{"formula": "XeF2 adsorbate on a hydroxylated monoclinic HfO2(001) surface with a bridging OH coverage of 7.6 per nm²", "case": "coverage 0.95 per nm², reacted: split into Xe (unbound) and 2 × F (on Hf), 2 Xe-F bonds opened", "xc": "rev-vdW-DF2//r2SCAN+rVV10", "remark": "not checked against measurements; other products may be lower", "ΔE_ads, reactive, from the gas phase (exothermic < 0) [eV]": -1.44}
{"formula": "non-crystalline Ga2O3", "case": "O atom (bonded to 2 Ga at 1.83 to 1.89 Å), defect-free, quenched sample 5", "xc": "r2SCAN", "remark": "such values missed their lab check; a learned potential made the glass; the sign means little, as η is near 1", "¹⁷O quadrupole coupling constant (C_Q) [MHz]": -4.82, "ηQ": 0.98}
{"formula": "the reactant complex of the gas-phase abstraction Ni(dmap)2 + CH3 → Ni(CH3N(CH3)CH2C(CH3)O)(dmap) + CH4", "case": "doublet; dmap: 1-dimethylamino-2-propoxide", "xc": "ωB97M-V//ωB97X-D3(BJ)", "remark": "not checked against measurements", "enthalpy relative to the separated reactants at 298 K [kJ mol⁻¹]": -46.6}
{"formula": "scission of surface-bound CH2C(O)CC(CH)O into surface-bound CH2C(O)CCO and CH on Ir(211) predosed with O to 3.7 atoms/nm²", "case": "1.09 nm² cell", "xc": "RPBE//rev-vdW-DF2", "ETS − EIS, with the adsorbed reactant as initial state [eV]": 1.16, "ETS − E(separately adsorbed products) [eV]": 1.65, "ΔETS relative to the clean surface (gas-phase reference for both) [eV]": 1.54}
{"formula": "wurtzite zinc(II) oxide", "case": "Ag_Zn–N_O center, charge +3, spin 1/2, about Cs symmetry, nucleus: N with 1 O at 1.23 Å and 1 Ag at 2.04 Å, part of the defect and with the most spin", "xc": "HSE06", "¹⁴N Fermi contact hyperfine constant [MHz]": 18.3, "¹⁴N dipolar HFCC A_dip (A∥ = A_iso + 2A_dip) [MHz]": 36.0, "¹⁴N quadrupole coupling constant e²qQ/h [MHz]": 4.07, "quadrupolar asymmetry parameter ηQ": 0.83, "Voronoi atomic spin population ρ [electrons]": 0.814, "s-projected spin magnetization within the atom's PAW sphere [electrons]": 0.016}
{"formula": "amorphous In-Ga-Zn oxide (In:Ga:Zn = 1:3:6)", "case": "O atom (bonded to 1 In and 3 Zn; 2.86 Å from the defect) at an O vacancy holding two H (charge +2; as one H on metal and a hydroxyl; the missing O was bonded to 4 Zn; nearest metals Zn at 1.8 Å, Zn at 2.1 Å, Zn at 2.7 Å, Zn at 2.9 Å and Ga at 3.5 Å)", "xc": "r2SCAN", "remark": "such values missed their lab check; a learned potential made the glass; the sign means little, as η is near 1", "¹⁷O quadrupole coupling constant (C_Q) [MHz]": -1.91, "ηQ": 0.99}
{"formula": "amorphous In-Ga mixed oxide with a molar In-to-Ga ratio of 1:1", "case": "Ga atom (bonded to 4 O; 3.39 Å from the defect) at an O vacancy (charge +2; the missing O was bonded to 3 In and 1 Ga; nearest metals In at 2.1 Å, Ga at 2.2 Å, In at 2.3 Å, In at 2.6 Å and Ga at 3.4 Å)", "xc": "LAK on r2SCAN geometries", "remark": "such values missed their lab check; a learned potential made the glass; the sign means little, as η is near 1", "gallium-71 quadrupolar coupling C_Q [MHz]": 20.5}
{"formula": "OH/H-terminated Si(100)-(2×1) (one of each per dimer, all OH on the same side of the dimer row)", "case": "band of the antisymmetric Mo-O stretch of O bonded to Mo and Si (mixed with the Si-O stretch of O bonded to Mo and Si; one mode per cell) at the reacting site after the step O-H* + O-MoO2Cl* → (O)2MoO2* + HCl (earlier: MoO2Cl2 binds at O-H and loses Cl as HCl), 1.2 nm² cell", "xc": "rev-vdW-DF2", "remark": "the product may have lower forms", "bond length averaged over the stretching bonds [Å]": 1.893}
{"formula": "alpha-quartz silicon dioxide", "sg": "P3221", "case": "Al_Si–K_i center, charge +1, spin 1/2, about C1 symmetry, nucleus: O with 1 Si at 1.67 Å and 1 Al at 1.79 Å, with the most spin", "xc": "r2SCAN on HSE06 geometries", "remark": "HSE06, which gave the structure, may spread the hole too far; in a test radical the isotropic part was over 25% off the all-electron value", "isotropic part of the ¹⁷O hyperfine tensor [MHz]": -67.8, "anisotropic ¹⁷O hyperfine coupling constant b (A∥ = a + 2b) [MHz]": -80.9}
{"formula": "reaction SiH3CH3* → CH3* + SiH3* on Co/Si-terminated CoSi(100) precovered with 0.6 iPr-dad per nm²", "case": "1.56 nm² cell, iPr-dad: 1,4-diisopropyl-1,4-diazabutadiene", "xc": "optB88-vdW//rev-vdW-DF2", "remark": "not checked against measurements; an adsorbed state may be short-lived; it may split as it lands", "surface reaction energy ΔE, each adsorbate in its own cell [eV]": -0.09}
{"formula": "Cu(001)/P4mm-PbZr0.5Ti0.5O3(001)/Cu(001) junction in short circuit", "case": "16 cation planes thick, ending in (Zr,Ti)O2 below and PbO above, ordered alloy, fcc Cu strained to fit the film, single domain", "xc": "PBEsol with a finer k-mesh on r2SCAN+rVV10 geometries", "remark": "not checked against measurements; an interface reacted", "up-polarity energy with respect to down polarity [J/m2]": -0.84}
{"formula": "bare Ru(0001)", "case": "Ni atom (bonded to 4 C, and to 3 Ru of the surface) of intact adsorbed NiCp2, coverage 0.99 per nm²", "xc": "r2SCAN ΔSCF on r2SCAN+rVV10 geometries", "remark": "not checked against measurements; partly dissociated, with a bond stretched by over 18%; less sure for a transition metal in a compound", "work-function-corrected Ni 2p3/2 binding energy shift vs. Ni with 4 bonded C neighbours in Ni(CO)4 vapour (Φ of the adsorbate-free surface added) [eV]": -4.23, "Ni 2p3/2 binding-energy shift excluding final-state relaxation, with the pre-adsorption surface work function added (reference: Ni bonded to 4 C in gas-phase Ni(CO)4) [eV]": -1.47, "final-state (FS) term of the Ni 2p3/2 CLS (ref. Ni bound to 4 C in Ni(CO)4 gas, adsorbate-free surface WF added) [eV]": -2.76}
{"formula": "gaseous SO2Br", "case": "name: bromodioxosulfur", "xc": "G0W0@ωB97X-D3(BJ)//ωB97X-D3(BJ)", "remark": "not checked against measurements", "binding energy of occupied level 7 counted down from the HOMO, degenerate levels counted once [eV]": 13.7, "binding energy of occupied level 8 counted down from the HOMO, degenerate levels counted once [eV]": 14.0, "binding energy of occupied level 9 counted down from the HOMO, degenerate levels counted once [eV]": 16.7, "binding energy of occupied level 10 counted down from the HOMO, degenerate levels counted once [eV]": 16.7, "binding energy of occupied level 11 counted down from the HOMO, degenerate levels counted once [eV]": 17.1, "binding energy of occupied level 12 counted down from the HOMO, degenerate levels counted once [eV]": 17.4}
{"formula": "zinc-blende GaP", "sg": "F-43m", "case": "Mg on Ga's site next to a vacancy of P, charge +1, spin 1/2, about C3v symmetry, nucleus: P with 3 Ga at 2.32 to 2.35 Å and 1 Mg at 2.46 Å, 4.65 Å from the atom with the most spin, mean of 3 alike", "xc": "DD-PBE0 on HSE06 geometries", "remark": "this charge is never the stable one; the isotropic part lacks core polarization", "A_iso(³¹P) [MHz]": 3.14, "axial hyperfine parameter b of phosphorus-31 (with A∥ = a + 2b) [MHz]": 4.36}
{"formula": "the reaction C2H2* → CHC* + H* on Sc/Si-terminated ScSi(010) (axes c < a < b)", "xc": "optB88-vdW//rev-vdW-DF2", "remark": "not checked against measurements", "surface reaction energy ΔE, each adsorbate in its own cell [eV]": 0.07}
{"formula": "O vacancy with added H near the amorphous HfO2/amorphous InGaZnO4 interface", "case": "1.1 Å into the amorphous HfO2 from interface 1", "xc": "HISS", "remark": "one site in one model; the defect moves or rebonds away from this site; a lower state of another sort isn't counted; a lower structure may be missing; the passivant doesn't stay bonded at the defect; includes a wider rearrangement of the stack; not checked against measurements", "binding energy of H relative to a free H atom (positive if bound), Fermi level at the VBM of amorphous InGaZnO4 [eV]": 6.37, "E_bind of H (isolated-atom reference, positive = stable against loss of the atom), EF at mid-gap of amorphous InGaZnO4 [eV]": 4.60, "detachment energy of hydrogen as a free atom when the Fermi level lies at the conduction band edge of amorphous InGaZnO4 [eV]": 2.82}
{"formula": "interface model of monoclinic HfO2(001) on a-SiO2", "case": "O atom (bonded to 1 Si at 1.62 Å and 2 Hf at 2.19 to 2.23 Å; 2.3 Å from the defect's centre; at the interface) at an O vacancy (charge +1; spin moment 1 μB; 0.7 Å into the monoclinic HfO2 from the interface) in a stack", "xc": "PBEsol ΔSCF on HSE06 geometries", "remark": "atoms' shifts narrowly missed their lab check; one small model of the interface; the mean of any spin-split line", "O 1s core-level shift (CLS) referenced to the same atom in the defect-free cell [eV]": 0.75}
{"formula": "interstitial H near the interface of SiO2 on relaxed Si0.25Ge0.75(001)", "case": "2.8 Å into the amorphous SiO2 from interface 2, bonded to 1 Ge at charge +1, bonded to 1 H at charge -1", "xc": "HSE06", "remark": "one site in one model; the defect moves or rebonds away from this site; this method missed its lab check", "Fermi-contact term A_iso for Ge-73, atom of highest spin density, q = 0 [MHz]": -168.1}
{"formula": "HBr adsorbed on diamond(111), with one H on each top C atom", "case": "coverage 1.14 per nm², intact", "xc": "r2SCAN+rVV10", "net atoms-in-molecules (Bader) charge on the adsorbate [e]": -0.02, "adsorption-induced vacuum level shift [eV]": 0.35}
{"formula": "zinc-blende-type ZnO alloyed with Ge, with cation-site fractions of 2.08% Ge and 2.08% compensating vacancies", "case": "stress-free, one quasi-random Zn46GeO48 cell", "xc": "r2SCAN", "remark": "not checked against measurements", "a-axis lattice constant [Å]": 4.554}
{"formula": "gaseous AlH3(PMe3)", "case": "name: trihydrido(trimethylphosphine)aluminium", "xc": "binary-encounter-Bethe (BEB) theory on G0W0 levels//ωB97X-D3(BJ)", "remark": "not checked against measurements", "electron energy E_max at peak ionization cross section [eV]": 64}
{"formula": "HZO", "sg": "Pc", "case": "La_Hf–Sc_Hf center, polar orthorhombic phase, Hf and Zr in alternate (001) planes, charge -1, spin 1/2, about C1 symmetry, nucleus: Hf with 7 O at 2.05 to 2.20 Å, 3.12 Å from the atom with the most spin", "xc": "HSE06", "remark": "this charge is never the stable one; the isotropic part lacks core polarization", "Hf-177 isotropic HFCC [MHz]": -8.16, "dipolar ¹⁷⁷Hf hyperfine coupling constant T (A∥ = a_iso + 2T) [MHz]": -0.26}
{"formula": "zinc-blende aluminium phosphide", "case": "point defect Cu_i, charge +1", "xc": "HSE06 (partly with r2SCAN force constants) + T-matrix", "remark": "not checked against measurements; the defect's scattering is probably a little low; a charged defect's resonance can depend on the cell's size", "frequency of the lowest phonon-scattering resonance, sharp or broad, determined from scattering phase shifts [THz]": 2.5}
{"formula": "wurtzite AlN", "sg": "P63mc", "case": "K on Al's site, charge +1, spin 3/2, about C3v symmetry, nucleus: Al with 4 N at 1.86 to 1.91 Å, 1.91 Å from the atom with the most spin, mean of 3 alike", "xc": "HSE06", "remark": "a state with opposed spins is lower; the ground state is unsure; the isotropic part lacks core polarization", "²⁷Al Fermi contact coupling A_iso [MHz]": -7.59, "axial part b of the aluminum-27 hyperfine interaction (A∥ = A_iso + 2b) [MHz]": 0.25}
{"formula": "4H-silicon carbide", "case": "Al_Si–Al_Si center, 4H polytype, charge -1, spin 1/2, on the hexagonal site of Si and the hexagonal site of Si, about Cs symmetry, nucleus: Si with 4 C at 1.87 to 1.90 Å, 4.77 Å from the atom with the most spin, mean of 2 alike", "xc": "DD-PBE0 on HSE06 geometries", "Voronoi atomic spin population ρ [electrons]": 0.009}
{"formula": "surface reaction CH3OH(ads) + O(ads) → CH3O(ads) + OH(ads) on Mo(110) bearing 6.2 preadsorbed O per nm²", "case": "1.12 nm² cell", "xc": "r2SCAN+rVV10//rev-vdW-DF2", "remark": "not checked against measurements", "surface reaction energy ΔE, each adsorbate in its own cell [eV]": -0.62}
{"formula": "2H-MoSe2 (P63/mmc) substitutionally doped with iron to 6.7×10²⁰ cm⁻³ (4.17% of the molybdenum sites)", "case": "bulk layered crystal, periodic array of neutral dopants, at the undoped r2SCAN+rVV10 lattice, site symmetry mm2, no spin-orbit coupling", "xc": "TASK on r2SCAN+rVV10 geometries", "remark": "not checked against measurements; another form is close in energy, and other methods may prefer it", "theoretical mean energy of the minority-spin Fe d level in the gap (above the valence band edge) [eV]": 1.14, "theoretical bottom of the minority-spin Fe d level in the gap (above the valence band edge) [eV]": 0.80, "theoretical top of the minority-spin Fe d level in the gap (above the valence band edge) [eV]": 1.34, "filling of the minority-spin Fe d level in the gap [%]": 0.0, "share on Fe of the minority-spin Fe d level in the gap [%]": 48}
{"formula": "In-Ga-Zn oxide (amorphous, 2:1:3 metal atomic ratio)", "case": "O atom (bonded to 2 In and 2 Zn; 3.70 Å from the defect) at an O vacancy (charge +2; the missing O was bonded to 3 In and 1 Zn; nearest metals Zn at 2.1 Å, In at 2.2 Å, In at 2.4 Å, In at 2.6 Å and In at 3.5 Å)", "xc": "r2SCAN", "remark": "such values missed their lab check; a learned potential made the glass; includes a lasting rearrangement of the glass", "¹⁷O quadrupole coupling constant (C_Q) [MHz]": -2.58, "ηQ": 0.14}
{"formula": "alpha-aluminium oxide", "case": "point defect Sn_Al, net spin 0 μB at charge +1 and 1 μB at charge 0", "xc": "DD-r2SCAN + one-dimensional multiphonon theory with HSE06 coupling", "remark": "one charge is never the lowest (negative U); from an extrapolated curve; near or past the s-wave limit, so it only shows fast capture; such values missed their lab check badly, and real capture can be far faster", "σn(T = 300 K) for direct multiphonon capture of an electron at a defect of charge +1 [cm²]": 7.6e-14}
{"formula": "substitutional In at the Si site 2.6 Å below the Si/Ti-terminated Ti5Si3(0001) surface", "xc": "rev-vdW-DF2", "remark": "this method missed its lab check on pure metals", "ΔE for host + InH3(g) → host with In in place of one Si + 3/2 H2(g) + Si(s) [eV]": 0.06}
{"formula": "ZrO2:(Ca,W) in the polar Pca2₁ phase, on 6.25% and 6.25% of cation sites respectively", "case": "stress-free, one quasi-random Zr28Ca2W2O64 cell, uniform polarization reversal with oxygen crossing the cation planes, through Pbcm", "xc": "r2SCAN", "remark": "the same calculation in r2SCAN+rVV10 missed its lab check; real films switch at far lower fields", "Ec,int from the path's maximum slope, forward direction [MV/cm]": 15.0, "ideal coercive field from the steepest point of the switching energy profile, backward [MV/cm]": 14.6}
{"formula": "[WO2(C3H3O4)2(OH)]⁻ in aqueous solution", "case": "distorted octahedral, singlet, ligand bound by 3 carboxyl O, protonated at carboxyl O ×2; ligand, in any protonation state: malonate", "xc": "B3LYP-D4/C-PCM with no outer waters", "highest vibrational wavenumber in the harmonic approximation [cm⁻¹]": 3669}